DFT results

TaReMoP3 (Cm) / HSE06 (remark: doubtful: it includes the strain energy of another functional's geometry) / formation energy -0.68 eV/atom
Sn3Ge4S3Se4 (R3m, #160) / LDA / formation energy -0.36 eV/atom
LaRu2Cu2C (P4/mmm) / LDA (remark: doubtful: it includes the strain energy of another functional's geometry) / formation energy -0.04 eV/atom
Nb3VC2N2 (Pmm2, #25) / r²SCAN+SOC (remark: doubtful: it includes the strain energy of another functional's geometry) / formation energy -0.90 eV/atom
SnHf2S2Se4 (C2, #5) / LDA (remark: doubtful: it includes the strain energy of another functional's geometry) / formation energy -1.03 eV/atom
ZnSnS2 (C2/m) / PET-OMat-S (machine-learned potential) / formation energy -0.41 eV/atom
Sc3O (P6322, #182) / r²SCAN+rVV10 / formation energy -1.61 eV/atom
Sc3PdGa5 (P-62m, #189) / r²SCAN / formation energy -0.81 eV/atom